N12RuTa11 [#155]
functional: DFT-r2SCAN
formation energy per atom: -1.17 eV atom⁻¹

Ti12Ga4BC8 [P-6m2], no spin
functional: DFT-r2SCAN
formation energy per atom: -0.83 eV atom⁻¹

HfCoP [Pnma]
functional: DFT-r2SCAN
formation energy per atom: -1.10 eV atom⁻¹

CuGaGeTe4 [#82]
functional: r2SCAN+rVV10
formation energy per atom: -0.21 eV atom⁻¹

CuLa16O16S8Se3 [#8]
functional: DFT-r2SCAN
formation energy per atom: -3.11 eV atom⁻¹

AsScTe [#62]
functional: r2SCAN+rVV10
formation energy per atom: -1.13 eV atom⁻¹

CuS2 [Pnnm]
functional: DFT-r2SCAN
formation energy per atom: -0.19 eV atom⁻¹

La3Mn2Sb3O14 [R-3m]
functional: r2SCAN+U
formation energy per atom: -2.60 eV atom⁻¹

Co2MnSb [#123]
functional: DFT-r2SCAN
formation energy per atom: -0.06 eV atom⁻¹

S3Ti [#11]
functional: HSE06+D3
formation energy per atom: -1.15 eV atom⁻¹

N2PrTi [#59]
functional: DFT-r2SCAN
formation energy per atom: -1.68 eV atom⁻¹

O13Ti8 [#148]
functional: r2SCAN+U+rVV10
formation energy per atom: -3.17 eV atom⁻¹